Au2InO6Sc (#10)
functional: rMS-RPBEl
remark: doubtful: it includes the strain energy of another functional's geometry
formation energy: -1.15 eV per atom

CaGaInLa (#216)
functional: HSE06
remark: doubtful: it includes the strain energy of another functional's geometry
formation energy: -0.53 eV per atom

Au4Hf (#87)
functional: HSE06
formation energy: -0.41 eV per atom

K2NaSb (#216)
functional: WC
formation energy: -0.41 eV per atom

CdHgSe6Zn4 (#156)
functional: PET-OMat-S+D3(BJ) (machine-learned potential)
formation energy: -0.53 eV per atom

Cs2F6NaRh (#225)
functional: r2SCAN-L
formation energy: -2.56 eV per atom

Ga2HfNi4Y (#187)
functional: HSE06
formation energy: -0.60 eV per atom

CaLaSi2 (#26)
functional: WC
remark: doubtful: it includes the strain energy of another functional's geometry
formation energy: -0.66 eV per atom

As2Ga3In3N2P2 (#1)
functional: PBEsol
formation energy: -0.11 eV per atom

AgCa2Y (#99)
functional: HSE06
remark: doubtful: it includes the strain energy of another functional's geometry
formation energy: -0.11 eV per atom

Al3CuPd2 (#164)
functional: r2SCAN
formation energy: -0.69 eV per atom

ScTlSnBr6 (P312)
functional: r2SCAN+rVV10
formation energy: -1.54 eV per atom

Au4Li3Zn (#123)
functional: PBEsol+D3(BJ)
remark: doubtful: it includes the strain energy of another functional's geometry
formation energy: -0.46 eV per atom

Al6As4PSb (#25)
functional: OFR2
formation energy: -0.49 eV per atom

tetraarsenic triselenide (As4Se3) (#62)
functional: PET-OMat-S+D3(BJ) (machine-learned potential)
formation energy: 0.01 eV per atom

KMgTlF4 (I4mm)
functional: PBEsol
formation energy: -2.80 eV per atom

In2N6Sc3Y (#156)
functional: PET-OMat-S (machine-learned potential)
formation energy: -1.17 eV per atom

RhTi4 (#166)
functional: r2SCAN
formation energy: -0.40 eV per atom

barium aluminum tantalate (Ba2AlTaO6) (#225)
functional: WC
remark: doubtful: it includes the strain energy of another functional's geometry
formation energy: -3.10 eV per atom

NbAu3 (P4/mmm)
functional: r2SCAN
formation energy: -0.13 eV per atom

Fe2Co3 (I4/mmm)
functional: HSE06
remark: doubtful: it includes the strain energy of another functional's geometry
formation energy: -0.35 eV per atom

Hg3ZnSeTe3 (Cm)
functional: LDA
remark: doubtful: it includes the strain energy of another functional's geometry
formation energy: -0.21 eV per atom

BeOsSn (I4mm)
functional: PBEsol
formation energy: 0.03 eV per atom

AuInNi (#216)
functional: HSE06
formation energy: -0.05 eV per atom

CsMgCuSe2 (Cmme)
functional: PET-OMat-S (machine-learned potential)
formation energy: -0.95 eV per atom

MoNb2S6 (#148)
functional: r2SCAN+rVV10
formation energy: -1.10 eV per atom

Ta4V (#166)
functional: PET-OMAD-S (machine-learned potential)
formation energy: 0.03 eV per atom

NiSn2 (#225)
functional: RPA@r2SCAN
formation energy: -0.18 eV per atom

Bi2I2STe (#156)
functional: optPBE-vdW
formation energy: -0.57 eV per atom

K3LaS6Tb2 (#12)
functional: r2SCAN
formation energy: -2.22 eV per atom

SiSe2 (I4/mcm)
functional: MS1
remark: doubtful: it includes the strain energy of another functional's geometry
formation energy: -0.43 eV per atom
expt.: SiSe2 (phase not stated): formation enthalpy -177.6 kJ/mol (single crystal, 298.15 K, fluorine combustion calorimetry)

YMoN3 (Cmcm)
functional: SevenNet-l3i5 (machine-learned potential)
formation energy: -0.93 eV per atom